Relaxed structures from a DFT study of these cases:
- Cu on Ga's site with added H near the interface of amorphous HfO2 on amorphous InGaZnO4
- Cu on Ga's site near the interface of amorphous HfO2 on amorphous InGaZnO4

They can include metastable forms and reference structures, such as a clean host or a free molecule. Learned potentials proposed many of the starting structures, and made any amorphous part.

A periodic cell (CuGa19HHf40In20O160Zn20, net moment 1 μB), relaxed in r2SCAN:
261
Lattice="11 0 0 0 11 0 0 0 26.3517" pbc="T T T"
O 7.846 1.049 0.068
O 6.033 8.395 0.115
In 1.716 9.314 0.226
O 4.373 5.699 0.431
O 5.172 0.08 0.457
Ga 0.859 4.34 0.715
O 3.424 8.259 0.664
In 9.508 2.166 0.884
O 10.367 5.595 0.881
Zn 5.235 2.017 0.997
O 0.204 7.957 1.123
O 7.61 9.773 1.54
Zn 6.965 7.495 1.596
O 7.166 5.42 1.703
In 4.835 9.557 1.813
O 0.736 10.289 1.844
In 1.868 1.042 1.895
In 9.684 9.562 1.855
O 0.745 2.844 1.982
O 1.836 5.365 1.986
Zn 7.262 0.59 2.089
O 3.647 2.151 2.184
Ga 8.987 5.504 2.224
In 3.633 6.593 2.196
O 8.771 7.447 2.307
O 6.603 2.407 2.381
Ga 0.646 6.769 2.478
O 9.253 0.846 2.639
O 9.211 3.656 2.638
O 5.346 7.737 2.79
O 3.193 10.446 2.815
Zn 2.941 3.771 2.886
Zn 6.195 4.2 2.927
O 1.983 7.821 3.139
O 5.828 10.841 3.405
O 4.503 4.869 3.475
O 10.45 5.922 3.638
Ga 1.618 9.614 3.566
Zn 4.223 0.939 3.698
In 0.089 3.836 3.789
Zn 8.146 2.448 3.865
O 10.312 9.276 3.92
O 1.209 0.609 4.089
In 9.102 7.589 4.514
In 10.173 0.352 4.589
O 1.982 3.977 4.576
O 7.657 5.959 4.56
In 5.78 7.144 4.753
Ga 6.802 10.351 4.856
O 6.766 3.269 5.049
O 3.67 6.794 4.96
O 7.266 8.625 4.999
O 8.139 0.655 5.214
O 10.153 2.607 5.167
O 3.737 1.724 5.384
O 2.069 9.434 5.428
In 3.639 4.775 5.55
Ga 7.255 4.797 5.942
In 2.01 0.606 6.075
Zn 5.428 2.14 6.058
Ga 2.977 7.993 6.114
O 5.956 0.053 6.358
O 5.632 5.605 6.358
O 9.886 7.503 6.473
O 10.935 10.722 6.495
O 4.718 8.463 6.747
Zn 0.367 8.788 6.757
Ga 10.61 3.004 6.912
Ga 7.735 0.946 7.067
O 0.092 4.722 7.307
O 1.778 7.387 7.349
O 8.322 4.887 7.451
Ga 9.799 6.04 7.534
Ga 4.83 10.132 7.5
O 0.973 1.886 7.58
O 3.258 4.402 7.563
O 6.48 2.227 7.689
O 3.115 10.77 7.719
O 9.188 2.12 7.761
Zn 5.512 6.977 7.76
O 8.453 10.535 8.009
Zn 1.728 5.572 8.06
In 10.377 0.351 8.468
O 0.617 9.515 8.817
O 7.062 7.331 8.855
In 7.827 3.383 8.992
Zn 2.01 2.24 9.106
O 5.671 10.454 9.095
Ga 4.194 4.437 9.222
O 4.52 6.328 9.267
O 10.333 6.591 9.266
In 7.675 9.195 9.318
Ga 2.38 10.004 9.271
Zn 5.527 1.423 9.364
O 3.926 2.562 9.525
O 6.057 4.317 9.914
O 3.636 8.842 9.868
O 2.329 5.431 10.012
Ga 0.004 8.227 10.017
O 2.136 0.456 10.328
O 7.168 1.867 10.304
O 9.989 0.815 10.451
O 9.167 3.918 10.508
Ga 3.181 7.123 10.471
In 6.34 6.301 10.557
O 9.411 8.869 10.601
Ga 9.668 5.664 10.74
Cu 5.061 9.751 10.848
O 1.332 2.803 10.861
O 1.462 7.891 11.086
O 6.966 9.652 11.233
In 8.176 0.442 11.437
Zn 0.57 0.528 11.556
In 3.243 1.931 11.564
Ga 1.674 4.469 11.554
O 8.188 6.386 11.557
O 4.626 6.836 11.846
O 5.196 1.326 11.901
Zn 6.451 2.934 11.914
O 0.023 5.278 11.903
O 3.51 4.061 11.955
In 9.754 3.139 12.406
H 5.112 0.537 12.484
In 8.705 8.466 12.583
O 0.338 9.943 12.644
O 4.53 9.784 12.695
O 7.929 2.049 12.95
Ga 4.447 5.294 12.865
Ga 1.092 8.315 12.968
O 6.149 4.5 13.064
O 10.844 1.588 13.19
O 2.666 1.005 13.327
O 8.434 10.498 13.296
O 10.445 7.464 13.387
Zn 5.585 8.414 13.401
O 1.305 3.942 13.521
O 2.071 6.704 13.456
Zn 7.754 5.744 13.598
O 7.215 7.597 13.688
O 9.426 4.575 13.93
Hf 0.269 5.685 14.093
Zn 3.312 10.306 14.12
Zn 10.34 10.761 14.054
Hf 1.481 2.167 14.429
O 4.265 5.515 14.692
O 1.925 8.873 14.73
Hf 7.591 0.93 14.771
O 5.764 2.267 15.109
O 4.736 8.232 15.215
Hf 3.025 7.129 15.278
Hf 5.678 4.238 15.383
O 0.766 0.347 15.56
O 7.364 5.19 15.558
O 6.17 10.838 15.749
O 9.096 10.913 15.661
O 8.587 2.387 15.771
O 2.974 2.653 15.808
O 1.681 5.627 15.841
O 0.214 2.873 15.89
O 10.234 6.036 15.864
O 3.472 10.704 16.046
Hf 9.185 4.324 16.159
Hf 4.562 1.29 16.507
Hf 10.18 1.248 16.714
Hf 5.793 9.063 16.74
Hf 1.327 9.729 16.71
O 7.498 8.131 16.905
O 2.401 7.859 17.129
O 10.806 8.288 17.111
O 5.42 4.318 17.324
Hf 1.797 3.404 17.409
Hf 0.59 6.424 17.424
O 10.867 4.347 17.644
O 8.287 4.689 17.918
O 5.047 7.41 17.855
O 10.504 10.615 17.93
O 5.842 1.482 18.05
Hf 9.037 8.828 18.111
Hf 6.716 6.148 18.167
O 3.464 2.337 18.265
O 2.291 10.271 18.324
O 1.021 1.909 18.435
O 9.316 2.021 18.373
O 2.101 5.181 18.541
O 5.117 9.91 18.541
O 7.959 10.447 18.629
Hf 3.533 8.512 19.006
Hf 5.211 3.243 19.146
O 8.095 7.243 19.172
Hf 9.791 3.851 19.304
O 10.571 6.139 19.3
Hf 2.531 0.865 19.644
Hf 9.607 0.465 19.696
O 5.806 5.338 19.7
O 1.646 7.797 19.681
Hf 6.28 0.254 19.764
O 9.956 8.886 19.991
O 6.826 2.539 20.168
O 4.532 1.28 20.362
Hf 1.369 5.787 20.358
O 8.585 4.845 20.52
O 0.479 0.212 20.604
O 2.958 9.95 20.608
O 0.429 4.029 20.668
O 4.244 7.613 20.652
O 9.637 2.274 20.817
O 4.155 3.842 20.782
Hf 9.243 6.761 20.88
O 8.06 0.213 20.988
Hf 0.774 9.145 21.031
O 2.246 2.02 21.343
O 5.954 9.921 21.453
Hf 4.659 5.728 21.59
Hf 7.553 3.547 21.743
O 0.147 7.029 21.745
Hf 0.362 2.263 21.876
O 7.874 7.838 21.866
O 2.531 5.938 21.976
Hf 4.149 9.23 22.247
Hf 4.108 2.34 22.303
O 6.496 5.2 22.281
Hf 7.859 9.787 22.419
O 2.052 8.694 22.597
O 10.044 9.567 22.564
O 3.999 0.231 22.831
O 6.145 2.43 22.868
O 8.941 5.631 22.861
O 5.064 7.385 23.087
O 4.129 4.292 23.202
O 8.685 2.9 23.302
O 0.585 0.825 23.445
Hf 1.511 6.962 23.442
O 0.39 3.416 23.516
Hf 7.24 6.711 23.553
O 8.491 0.108 24.037
O 7.23 8.75 24.133
O 3.239 2.127 24.284
Hf 9.66 4.434 24.368
Hf 10.379 10.422 24.372
O 3.94 9.268 24.504
O 6.099 0.302 24.553
Hf 7.273 2.003 24.59
O 0.081 6.027 24.602
O 2.935 6.337 24.698
Hf 4.102 0.245 24.857
O 5.879 5.833 24.879
O 0.59 8.633 24.882
Hf 1.179 2.067 24.996
Hf 3.98 4.343 25.167
O 8.477 6.334 25.264
Hf 4.568 7.416 25.302
O 5.548 3.053 25.721
O 8.217 3.602 25.654
Hf 7.246 10.025 25.795
O 10.773 0.809 25.919
O 10.729 3.342 25.921
Hf 10.14 7.277 25.87
O 9.283 9.25 25.915
O 2.243 3.688 26.007
O 2.36 0.387 26.103
Zn 6.821 4.832 26.254

A periodic cell (CuGa19HHf40In20O160Zn20, charge +1), relaxed in r2SCAN:
261
Lattice="11 0 0 0 11 0 0 0 26.3517" pbc="T T T"
O 7.827 1.036 0.08
O 6.012 8.381 0.128
In 1.709 9.299 0.218
O 4.352 5.692 0.441
O 5.168 0.063 0.454
Ga 0.843 4.333 0.708
O 3.412 8.251 0.677
In 9.496 2.156 0.888
O 10.342 5.573 0.868
Zn 5.236 1.997 1
O 0.206 7.937 1.12
Zn 6.966 7.503 1.609
O 7.602 9.757 1.551
O 7.162 5.425 1.702
In 4.831 9.548 1.821
O 0.738 10.276 1.841
In 1.87 1.032 1.884
In 9.683 9.556 1.856
O 0.739 2.833 1.968
O 1.823 5.358 1.982
Zn 7.264 0.578 2.096
O 3.646 2.14 2.174
Ga 8.981 5.496 2.229
In 3.631 6.587 2.214
O 8.779 7.441 2.302
O 6.595 2.391 2.399
Ga 0.65 6.767 2.484
O 9.255 0.834 2.638
O 9.202 3.647 2.642
Zn 2.925 3.763 2.848
O 5.348 7.732 2.804
O 3.2 10.448 2.817
Zn 6.195 4.193 2.896
O 1.984 7.812 3.155
O 5.835 10.833 3.414
O 4.504 4.836 3.452
O 10.452 5.915 3.636
Ga 1.623 9.614 3.555
Zn 4.239 0.951 3.693
In 0.093 3.829 3.769
Zn 8.139 2.447 3.874
O 10.327 9.276 3.922
O 1.228 0.613 4.078
O 7.668 5.952 4.55
In 9.12 7.584 4.508
In 10.197 0.358 4.581
O 1.986 3.948 4.559
In 5.801 7.139 4.762
Ga 6.833 10.339 4.842
O 3.688 6.76 4.932
O 7.29 8.616 5.007
O 6.788 3.247 5.093
O 8.169 0.637 5.221
O 10.183 2.606 5.164
O 3.78 1.729 5.395
O 2.098 9.437 5.414
In 3.667 4.731 5.497
Ga 7.284 4.795 5.94
In 2.048 0.612 6.055
Zn 5.465 2.11 6.115
Ga 2.983 7.968 6.065
O 5.997 0.018 6.364
O 5.656 5.594 6.371
O 9.917 7.519 6.466
O 10.985 10.736 6.487
O 4.729 8.421 6.718
Zn 0.4 8.803 6.733
Ga 10.672 3.019 6.891
Ga 7.787 0.918 7.073
O 0.147 4.731 7.328
O 1.811 7.409 7.344
O 8.391 4.887 7.418
Ga 4.848 10.094 7.446
O 3.295 4.413 7.516
Ga 9.855 6.047 7.513
O 1.03 1.898 7.576
O 6.529 2.15 7.74
O 9.256 2.109 7.734
O 3.16 10.755 7.706
Zn 5.49 6.955 7.773
O 8.542 10.532 8.033
Zn 1.788 5.59 8.053
In 10.459 0.389 8.457
O 0.653 9.531 8.82
O 7.025 7.338 8.882
In 7.934 3.357 8.954
Ga 4.394 4.357 9.034
O 5.783 10.342 9.032
Zn 2.1 2.255 9.08
O 4.498 6.264 9.293
O 10.287 6.676 9.261
In 7.826 9.124 9.28
Ga 2.413 10.017 9.26
O 4.001 2.567 9.421
Zn 5.635 1.398 9.542
O 6.18 4.341 9.693
O 3.731 8.866 9.827
O 2.15 5.599 10.01
Ga 0.037 8.255 10.024
O 2.247 0.471 10.312
O 7.358 1.873 10.313
O 10.111 0.822 10.459
O 9.27 3.93 10.466
In 6.361 6.234 10.546
Ga 3.185 7.122 10.457
Cu 5.202 9.701 10.639
Ga 9.7 5.682 10.72
O 9.456 8.924 10.683
O 1.418 2.786 10.864
O 1.529 8.029 11.078
O 6.958 9.709 11.164
In 8.305 0.428 11.432
Zn 0.698 0.634 11.541
In 3.387 1.932 11.529
Ga 1.694 4.499 11.469
O 8.206 6.388 11.537
O 5.267 1.202 11.647
O 3.553 4.107 11.807
O 4.655 6.876 11.847
O 0.038 5.304 11.908
Zn 6.428 2.743 12.013
In 9.787 3.158 12.378
O 4.584 9.661 12.383
H 4.85 10.6 12.555
In 8.71 8.427 12.65
Ga 4.443 5.287 12.816
O 0.684 10.111 12.751
O 8.036 2.02 12.97
O 6.128 4.452 12.956
Ga 1.154 8.378 12.967
O 0.015 1.709 13.213
O 8.586 10.466 13.271
O 2.884 1.066 13.406
O 10.498 7.548 13.36
Zn 5.474 8.239 13.368
O 1.464 4.099 13.464
Zn 7.689 5.677 13.521
O 2.085 6.809 13.499
O 7.177 7.554 13.658
O 9.43 4.606 13.887
Hf 0.269 5.734 14.061
Zn 10.526 10.853 14.055
Hf 1.686 2.369 14.342
Zn 2.783 10.526 14.544
O 4.229 5.559 14.622
Hf 7.786 0.964 14.813
O 1.831 8.859 14.909
O 5.967 2.29 15.119
O 4.664 8.266 15.123
Hf 5.529 4.218 15.393
Hf 2.982 7.142 15.364
O 7.226 5.185 15.468
O 9.369 0.025 15.617
O 1.006 0.294 15.65
O 3.262 2.829 15.749
O 8.815 2.454 15.789
O 1.649 5.59 15.838
O 10.194 6.063 15.803
O 6.45 10.844 15.803
O 0.556 2.837 15.879
Hf 9.028 4.442 16.125
O 3.892 10.657 16.138
Hf 4.738 1.366 16.526
Hf 5.632 9.18 16.692
Hf 10.401 1.373 16.788
Hf 1.053 9.617 16.877
O 7.312 8.118 16.983
O 2.202 7.799 17.199
O 10.587 8.186 17.207
O 5.372 4.334 17.333
Hf 1.904 3.434 17.384
Hf 0.485 6.35 17.42
O 10.759 4.278 17.555
O 4.839 7.429 17.743
O 8.171 4.784 17.885
O 10.487 10.614 17.948
O 5.907 1.506 18.1
Hf 6.583 6.218 18.144
O 3.492 2.323 18.24
Hf 8.867 8.777 18.191
O 1.044 1.903 18.348
O 2.259 10.239 18.287
O 9.316 2 18.383
O 2.02 5.171 18.538
O 5.097 9.884 18.601
O 7.912 10.462 18.672
Hf 3.448 8.507 19.017
Hf 5.21 3.269 19.195
O 7.968 7.234 19.235
Hf 9.747 3.853 19.294
O 10.501 6.082 19.293
Hf 2.527 0.844 19.631
Hf 9.535 0.465 19.711
O 5.69 5.392 19.687
O 1.571 7.803 19.735
Hf 6.237 0.22 19.817
O 9.874 8.848 20.022
O 6.806 2.593 20.218
O 4.513 1.286 20.362
Hf 1.307 5.788 20.378
O 8.52 4.833 20.486
O 0.423 0.209 20.584
O 0.389 4.003 20.635
O 2.919 9.972 20.606
O 4.184 7.624 20.659
O 9.591 2.279 20.828
O 4.107 3.839 20.791
Hf 9.183 6.726 20.896
O 8.013 0.215 21.032
Hf 0.684 9.151 21.072
O 2.216 1.998 21.316
O 5.923 9.893 21.482
Hf 4.605 5.737 21.598
Hf 7.555 3.571 21.798
O 0.082 6.982 21.762
Hf 0.332 2.243 21.868
O 7.862 7.818 21.911
O 2.481 5.924 21.981
Hf 4.081 2.34 22.313
O 6.442 5.208 22.269
Hf 4.098 9.221 22.256
Hf 7.825 9.773 22.455
O 2.003 8.683 22.593
O 10.03 9.554 22.571
O 3.974 0.225 22.831
O 8.866 5.533 22.845
O 6.115 2.444 22.89
O 5.02 7.378 23.093
O 4.087 4.289 23.208
O 8.669 2.854 23.346
O 0.562 0.807 23.439
O 0.37 3.4 23.505
Hf 1.475 6.95 23.458
Hf 7.194 6.69 23.565
O 8.471 0.068 24.06
O 7.185 8.728 24.153
O 3.217 2.115 24.282
Hf 9.634 4.407 24.39
Hf 10.361 10.408 24.391
O 6.082 0.284 24.547
O 3.897 9.26 24.51
Hf 7.237 1.995 24.614
O 0.039 6.012 24.594
O 2.901 6.336 24.711
Hf 4.084 0.237 24.858
O 5.838 5.814 24.883
O 0.567 8.612 24.886
Hf 1.162 2.054 24.987
Hf 3.962 4.337 25.175
O 8.454 6.318 25.248
Hf 4.537 7.411 25.317
O 5.526 3.037 25.725
O 8.194 3.592 25.684
Hf 7.224 10.011 25.807
O 10.759 0.791 25.92
O 10.714 3.32 25.917
Hf 10.115 7.26 25.88
O 9.265 9.23 25.928
O 2.223 3.679 26.001
O 2.346 0.377 26.101
Zn 6.806 4.839 26.257

A periodic cell (CuGa19HHf40In20O160Zn20, charge +1), relaxed in r2SCAN:
261
Lattice="11 0 0 0 11 0 0 0 26.3517" pbc="T T T"
O 7.867 1.056 0.073
O 6.045 8.411 0.109
In 1.713 9.329 0.239
O 4.387 5.714 0.427
O 5.179 0.092 0.479
Ga 0.87 4.341 0.719
O 3.43 8.279 0.662
In 9.531 2.164 0.893
O 10.386 5.61 0.894
Zn 5.22 2.03 0.984
O 0.204 7.972 1.127
O 7.631 9.783 1.542
Zn 6.977 7.515 1.587
O 7.186 5.445 1.664
In 4.833 9.571 1.829
In 1.882 1.047 1.914
In 9.692 9.547 1.869
O 0.732 10.305 1.865
O 0.746 2.844 1.992
O 1.846 5.366 1.995
Zn 7.246 0.593 2.085
O 3.655 2.162 2.21
Ga 8.995 5.52 2.237
In 3.63 6.613 2.175
O 8.776 7.459 2.328
O 6.586 2.424 2.373
Ga 0.65 6.773 2.477
O 9.221 3.678 2.644
O 9.217 0.903 2.692
Zn 6.163 4.231 2.812
O 5.349 7.745 2.782
O 3.197 10.451 2.849
Zn 2.953 3.793 2.898
O 1.988 7.829 3.14
O 5.849 10.849 3.448
O 4.521 4.904 3.475
Ga 1.612 9.616 3.593
Zn 4.238 0.948 3.718
O 10.465 5.934 3.652
Zn 8.123 2.461 3.817
In 0.099 3.845 3.799
O 10.313 9.293 3.942
O 1.213 0.601 4.12
O 7.671 5.948 4.523
In 9.11 7.595 4.53
In 10.169 0.379 4.608
O 2 3.983 4.596
In 5.783 7.117 4.726
Ga 6.811 10.339 4.905
O 3.673 6.804 5.001
O 7.256 8.604 5.025
O 6.818 3.205 5.094
O 10.218 2.623 5.212
O 8.159 0.609 5.295
O 3.752 1.707 5.421
O 2.04 9.411 5.473
In 3.654 4.779 5.566
Ga 7.282 4.78 5.893
In 2.006 0.623 6.099
Zn 5.439 2.146 6.085
Ga 2.989 7.992 6.169
O 5.651 5.567 6.33
O 5.974 0.04 6.435
O 9.925 7.509 6.481
O 10.923 10.738 6.525
O 4.725 8.459 6.798
Zn 0.382 8.797 6.759
Ga 10.653 3.033 6.955
Ga 7.733 0.969 7.114
O 0.082 4.749 7.438
O 8.348 4.902 7.406
O 1.82 7.415 7.457
Ga 4.822 10.125 7.531
O 1.01 1.903 7.647
O 3.295 4.437 7.596
Ga 9.785 6.093 7.595
O 6.466 2.25 7.738
Zn 5.573 6.939 7.725
O 3.108 10.748 7.737
O 9.198 2.151 7.771
Zn 1.753 5.567 8.081
O 8.369 10.628 8.223
In 10.369 0.373 8.464
O 7.198 7.277 8.693
O 0.575 9.53 8.85
In 7.852 3.473 8.931
Zn 2.06 2.195 9.196
O 5.628 10.457 9.191
Ga 4.221 4.484 9.266
O 4.544 6.371 9.273
O 10.289 6.664 9.344
Ga 2.344 9.955 9.25
Zn 5.553 1.49 9.437
In 7.565 9.153 9.387
O 3.959 2.635 9.6
O 3.663 8.808 9.861
O 6.128 4.447 10.025
O 2.397 5.342 10.105
Ga 10.929 8.309 10.094
O 7.213 1.982 10.299
O 2.256 0.388 10.364
O 10.122 0.928 10.43
Ga 3.158 7.065 10.468
O 9.105 3.941 10.569
In 6.371 6.551 10.56
O 9.321 9.013 10.641
Ga 9.679 5.67 10.794
Cu 4.758 10.05 10.793
O 1.427 2.68 10.994
O 1.461 7.934 11.092
O 6.559 8.643 11.204
In 8.326 0.648 11.371
O 5.234 0.687 11.433
Zn 0.682 0.62 11.567
In 3.46 1.812 11.642
O 8.219 6.361 11.648
Zn 6.779 3.355 11.726
Ga 1.732 4.361 11.658
O 0.051 5.201 11.921
O 4.504 6.796 11.905
O 3.546 3.925 12.137
H 3.327 8.992 12.144
In 9.869 3.225 12.471
O 4.045 9.565 12.455
In 8.542 8.422 12.553
O 0.313 9.967 12.581
O 7.953 2.182 12.89
Ga 4.464 5.255 12.909
Ga 0.999 8.326 13.012
O 8.143 10.512 13.047
O 6.193 4.564 13.137
O 10.823 1.565 13.204
Zn 5.516 8.231 13.155
O 2.753 0.99 13.41
O 10.375 7.46 13.364
O 2.024 6.736 13.489
O 1.238 3.917 13.598
Zn 7.783 5.81 13.723
O 7.165 7.627 13.854
Zn 10.258 10.734 13.941
O 9.411 4.604 13.995
Hf 0.254 5.706 14.147
Zn 3.268 10.29 14.282
Hf 1.466 2.117 14.482
Hf 7.458 0.998 14.634
O 4.282 5.566 14.733
O 1.845 8.898 14.742
O 5.694 2.29 15.041
O 4.624 8.425 14.979
Hf 3.013 7.159 15.293
Hf 5.689 4.258 15.389
O 9.008 10.918 15.412
O 0.715 0.341 15.544
O 8.462 2.388 15.726
O 7.352 5.242 15.682
O 6.117 10.871 15.686
O 2.91 2.646 15.847
O 1.658 5.666 15.839
O 0.13 2.826 15.917
O 10.207 6.037 15.905
O 3.441 10.726 16.148
Hf 9.197 4.293 16.206
Hf 4.555 1.318 16.521
Hf 10.042 1.198 16.592
Hf 5.76 9.056 16.637
Hf 1.249 9.745 16.756
O 7.462 8.137 16.899
O 2.366 7.893 17.122
O 10.767 8.274 17.136
O 5.385 4.245 17.309
Hf 1.778 3.381 17.476
Hf 0.587 6.428 17.452
O 10.878 4.355 17.646
O 4.987 7.372 17.643
O 10.482 10.626 17.835
O 5.855 1.465 18.036
O 8.293 4.656 17.955
Hf 6.729 6.127 18.088
Hf 8.999 8.791 18.128
O 9.338 2.023 18.303
O 3.475 2.304 18.267
O 2.225 10.27 18.363
O 5.146 9.861 18.479
O 1.031 1.983 18.621
O 2.105 5.171 18.552
O 7.981 10.462 18.582
Hf 3.53 8.516 18.976
Hf 5.225 3.227 19.152
O 8.083 7.206 19.155
Hf 9.823 3.824 19.316
O 10.573 6.126 19.313
O 5.809 5.333 19.635
Hf 6.302 0.235 19.742
Hf 9.642 0.466 19.65
Hf 2.555 0.863 19.673
O 1.645 7.787 19.666
O 9.953 8.901 19.972
O 6.847 2.524 20.159
O 4.56 1.276 20.361
Hf 1.379 5.786 20.377
O 8.613 4.813 20.533
O 0.489 0.182 20.607
O 4.27 7.591 20.585
O 3.01 9.934 20.59
O 0.432 4.042 20.715
O 9.671 2.244 20.775
O 4.172 3.839 20.782
O 8.093 0.195 20.944
Hf 9.245 6.729 20.887
Hf 0.771 9.132 21.024
O 2.265 2.003 21.375
O 5.975 9.919 21.424
Hf 4.672 5.735 21.564
Hf 7.547 3.541 21.736
O 0.153 7.031 21.743
O 7.884 7.839 21.846
Hf 0.376 2.249 21.875
O 2.553 5.956 21.978
Hf 4.171 9.237 22.233
Hf 4.126 2.342 22.315
O 6.508 5.21 22.253
Hf 7.889 9.787 22.398
O 2.066 8.703 22.58
O 10.055 9.557 22.564
O 4.028 0.227 22.831
O 6.16 2.428 22.875
O 8.951 5.649 22.86
O 5.071 7.391 23.056
O 4.141 4.292 23.201
O 8.71 2.897 23.27
Hf 1.527 6.979 23.448
O 0.598 0.82 23.45
O 0.406 3.405 23.52
Hf 7.246 6.724 23.541
O 8.503 0.115 24.024
O 7.239 8.761 24.114
O 3.253 2.119 24.289
Hf 9.686 4.426 24.345
Hf 10.39 10.421 24.371
O 3.951 9.268 24.495
O 6.11 0.31 24.574
Hf 7.3 2 24.584
O 0.093 6.028 24.595
O 2.947 6.348 24.699
Hf 4.114 0.241 24.862
O 5.883 5.848 24.86
O 0.607 8.634 24.882
Hf 1.195 2.066 25.003
Hf 3.995 4.353 25.166
O 8.481 6.349 25.263
Hf 4.577 7.43 25.297
O 8.236 3.607 25.62
O 5.562 3.069 25.722
Hf 7.266 10.026 25.791
O 10.785 0.808 25.923
O 10.739 3.348 25.926
Hf 10.151 7.274 25.864
O 9.293 9.249 25.907
O 2.259 3.689 26.013
O 2.375 0.389 26.119
Zn 6.864 4.858 26.21
